amorphous phase of In-Ga-Zn-O with 1:3:6 cation stoichiometry, H atom (of a hydroxyl; nearest O at 0.985 and 1.96 Å; its O has Ga at 1.88 Å (which has 4 O), Zn at 2.03 Å (4 O)) at interstitial H (charge -1; as a hydroxyl; nearest metals Zn at 2.2 Å, Zn at 2.4 Å, Ga at 2.4 Å, Zn at 2.7 Å and Zn at 2.8 Å)
functional: DFT (r2SCAN)
remark: such values missed their lab check, which had only other elements; a learned potential made the glass; metals trap two of the electrons, and in HSE06 such forms are almost never as stable as charge +1; includes a lasting rearrangement of the glass
quadrupole coupling C_Q of ²H: 0.234 MHz
field-gradient asymmetry η: 0.01